First-principles data

* WS$_{2}$ with a MoS$_{2}$ content of 40% and niobium doping of 10^20.43 cm⁻³, for a growth temperature of 1100 °C and an anion share of 0.8: VASP (PBEsol) log10 of the holes per cm³ 20.43, log10 of the solubility per cm³ 20.94, supersaturation -0.380 eV
* cubic BN, doped with 10^19.4 cm⁻³ Be, grown at 1700 °C with anion share 1: our DFT code (r²SCAN) log10 of the holes per cm³ 18.84, acceptor level 0.174 eV, supersaturation -0.318 eV